DFT results

Q: What does PBEsol on HSE06 geometries give for a Si dangling bond (backed by two Si and one Ge) with added F (charge 0; 0.2 Å into the amorphous SiO2 from the Si0.5Ge0.5/SiO2 interface at the channel's upper face; nearest its centre are F at 0.8 Å, Si at 0.8 Å and Si at 2.8 Å) in a stack of HfO2/SiO2 on strained Si0.5Ge0.5(001) with the in-plane lattice constant of Si (remark: atoms' shifts narrowly missed their lab check; one small model of the interface; the alloy is an ordered stand-in)?
A: The initial-state Ge 2p binding-energy shift caused by the defect (one atom 4.4 Å from the defect's centre) is 0.01 eV, the initial-state O 1s binding-energy shift caused by the defect (one atom 4.4 Å from the defect's centre) is -0.05 eV, the initial-state O 1s binding-energy shift caused by the defect (one atom 4.5 Å from the defect's centre) is -0.03 eV and the initial-state Si 2p binding-energy shift caused by the defect (one atom 4.5 Å from the defect's centre) is -0.04 eV.